{"compound": "Fr3OI", "space_group": "P6_3/mmc, #194", "method": "PET-MAD-S 1.6 (machine-learned potential)", "shear modulus (Hill average) [GPa]": 2.92, "Young's modulus (Hill average) [GPa]": 7.88, "elastic constant C11 [GPa]": 14.29, "elastic constant C12 [GPa]": 6.76, "elastic constant C13 [GPa]": 1.04, "elastic constant C33 [GPa]": 32.98}